Simulation summary

Calculations on mobile electrons in Cd2SnSiAs4 (space group I-4) with HSE06 with spin–orbit coupling yield a Seebeck coefficient (1e+18 cm⁻³ doping, 600 K) of -242 μV K⁻¹ and a Seebeck coefficient (1e+19 cm⁻³ doping, 600 K) of -93 μV K⁻¹. Calculations on holes in CaMgSiO4 olivine with r2SCAN with spin–orbit coupling yield a Seebeck coefficient (1e+18 cm⁻³ doping, 600 K) of 832 μV K⁻¹, a Seebeck coefficient (1e+19 cm⁻³ doping, 600 K) of 634 μV K⁻¹, a Seebeck coefficient (1e+20 cm⁻³ doping, 600 K) of 436 μV K⁻¹ and a Seebeck coefficient (1e+21 cm⁻³ doping, 600 K) of 242 μV K⁻¹.